{"formula": "MnPSe4", "sg": "C2/m, monoclinic", "xc": "HSE12s", "density of states within about 0.2 eV of the Fermi level [states/eV per atom]": 0.357, "spin polarisation near the Fermi level [%]": 15.99, "largest spin moment on one atom [μB]": 3.917}
{"formula": "TaCu5", "sg": "P4/mmm, tetragonal", "case": "(101)-oriented surface, 7.8 Å film", "xc": "PBEsol", "density of states within about 0.2 eV of the Fermi level [states/eV per atom]": 0.430}
{"formula": "Sc6GeSe2S3", "sg": "C2/m, monoclinic", "case": "(010)-oriented surface, 11.2 Å film", "xc": "HSE06", "density of states within about 0.2 eV of the Fermi level [states/eV per atom]": 0.361}
{"formula": "BaYPt2P2", "sg": "P-3m1, trigonal", "case": "(11-20)-oriented surface, 4.1 Å film", "xc": "r2SCAN", "remark": "doubtful", "density of states within about 0.2 eV of the Fermi level [states/eV per atom]": 0.397}
{"formula": "VW8", "sg": "I4/mmm, tetragonal", "case": "(100)-oriented surface, 4.7 Å film", "xc": "r2SCAN+rVV10", "density of states within about 0.2 eV of the Fermi level [states/eV per atom]": 0.801}
{"formula": "NbTi2Sn2S10", "sg": "C2/m", "case": "sheet, 2 layers", "xc": "r2SCAN+D3(BJ)", "remark": "doubtful: the cells may differ in a second way, such as a distortion that only some of them made, so their differences needn't come from the stated change", "density of states within about 0.2 eV of the Fermi level [states/eV per atom]": 0.158}
{"formula": "Cu2InSn", "sg": "Pmmn, orthorhombic", "xc": "rMS-RPBEl", "density of states within about 0.2 eV of the Fermi level [states/eV per atom]": 0.336}
{"formula": "Au4Zn", "sg": "R-3m, rhombohedral", "xc": "r2SCAN+D4", "density of states within about 0.2 eV of the Fermi level [states/eV per atom]": 0.277}
{"formula": "YCu2Si2", "case": "(100)-oriented film, about 8 Å thick, with Ni for the outermost Cu", "xc": "r2SCAN", "density of states within about 0.2 eV of the Fermi level [states/eV per atom]": 0.641}
{"formula": "AgIn4", "sg": "I4/m, tetragonal", "case": "(100)-oriented surface, 3.4 Å film", "xc": "WC", "remark": "doubtful", "density of states within about 0.2 eV of the Fermi level [states/eV per atom]": 0.689}
{"formula": "ZrTi2In5", "sg": "I4/mmm, tetragonal", "case": "(100)-oriented surface, 8.5 Å film", "xc": "PBEsol", "density of states within about 0.2 eV of the Fermi level [states/eV per atom]": 0.905}
{"formula": "Mg2ScZn", "sg": "I4/mmm", "case": "(100) surface, 11.3 Å film", "xc": "SOGGA", "remark": "doubtful", "density of states within about 0.2 eV of the Fermi level [states/eV per atom]": 0.773}
{"formula": "PdAgSn2", "case": "(11-20)-oriented film, about 10 Å thick, with Sb for the outermost Sn", "xc": "HSE06", "density of states within about 0.2 eV of the Fermi level [states/eV per atom]": 0.279}
{"formula": "LaPdAuIn", "sg": "R3m, rhombohedral", "case": "(11-20)-oriented surface, 4.7 Å film", "xc": "r2SCAN", "density of states within about 0.2 eV of the Fermi level [states/eV per atom]": 0.377}
{"formula": "Sc2SnO2", "sg": "I4/mmm, tetragonal", "case": "(100)-oriented surface, 5.3 Å film", "xc": "LDA", "density of states within about 0.2 eV of the Fermi level [states/eV per atom]": 0.400}
{"formula": "BaPtIn3", "sg": "P4/nmm", "xc": "r2SCAN+SOC", "remark": "doubtful", "density of states within about 0.2 eV of the Fermi level [states/eV per atom]": 0.547}